First-principles data

With HSE06, we obtain for Ag2F7FeZn weberite (010) (terminated by half a plane of F over half a plane of AgZn, half a plane of F and 2 F, from the bulk band edges) an ionization energy of 7.3 eV. With r2SCAN, we obtain for the (011) surface of UPtGe (Imm2) (ending in Pt over U) a work function of 3.5 eV. With PBE0, we obtain for the yttrium-oxygen pair (Y_Al–O_i) in alpha-Al2O3 a binding energy (positive if they attract) (Y_Al(+1) + O_i(+1) → Y_Al–O_i(+2)) of 0.43 eV, a binding energy (positive if they attract) (Y_Al(0) + O_i(+1) → Y_Al–O_i(+1)) of 0.60 eV and a binding energy (positive if they attract) (Y_Al(0) + O_i(0) → Y_Al–O_i(0)) of 0.64 eV. With r2SCAN with HSE06 band edges, we obtain for a hydrogen interstitial defect (H_i) in Lu2O11Ti4 (C2/c) (under the most favorable growth conditions for the defect) (remark: further charges may be stable) a formation energy with Fermi level at valence band top (charge +1) of -2.60 eV, a formation energy with Fermi level at valence band top (charge 0) of 1.34 eV and a formation energy with Fermi level at valence band top (charge -1) of 6.52 eV. With HSE06, we obtain for the vacancy-hydrogen pair (v_La–H_i) in A-La2O3 (remark: the host may rearrange around v_La–H_i(+1); the host may rearrange around v_La(0)) a binding energy (positive if they attract) (Fermi level at the host's own trapped hole's level) of 1.08 eV. Calculations on a dilute Sn solute in NiCu3 (Pm-3m) with r2SCAN (remark: it replaces Cu) yield a heat of solution at saturation of 0.21 eV and a change of volume of 9.4 Å³ per solute atom. Calculations on the copper self-interstitial (Cu_i) in Cu4S16Zr7 (R3m) with r2SCAN with HSE06 band edges (remark: Its formation energy is below zero at every Fermi level, so either the crystal takes up this defect in bulk, or a competing phase that would limit it isn't listed) yield a transition level above valence band (+1/0) of 1.08 eV and a transition level below conduction band (+1/0) of 0.01 eV. With r2SCAN+rVV10 with HSE06 band edges, we obtain for germanium replacing arsenic (Ge_As) in As2Se3 (P-1) (2i site at (0.06, 0.13, 0.16), under the growth conditions most favorable for the defect) (remark: further charges may be stable) a formation energy with Fermi level in mid gap of 0.58 eV.